Computed values

r2SCAN+rVV10 gives CsAuBi2 (P2/m) a DOS at the Fermi level (SOC included) of 0.32 per eV per atom.
r2SCAN+U+rVV10 predicts that TlBaCu2Cl6 (C2/c) has a DOS at the Fermi level (SOC included) of 0.11 per eV per atom.
r2SCAN meta-GGA gives PdPtZn2 (Fm-3m) a DOS at the Fermi level (SOC included) of 0.36 per eV per atom.
r2SCAN meta-GGA predicts that Sc6GaSb2 (P-62m) has a DOS at the Fermi level (SOC included) of 0.65 per eV per atom.
r2SCAN meta-GGA predicts that Ni5Ir (P4/mmm) has a DOS at the Fermi level (SOC included) of 1.25 per eV per atom and an atomization energy per atom with SOC of 4.82 eV/atom.
r2SCAN+rVV10 predicts that Sc5HfSb6 (C2/m) has a DOS at the Fermi level (SOC included) of 0.24 per eV per atom.
r2SCAN meta-GGA gives Ca2AuZn3 (Fmmm) a DOS at the Fermi level (SOC included) of 0.45 per eV per atom.
r2SCAN meta-GGA predicts that Ca2Au4Zn3Al (P-4m2) has a DOS at the Fermi level (SOC included) of 0.41 per eV per atom.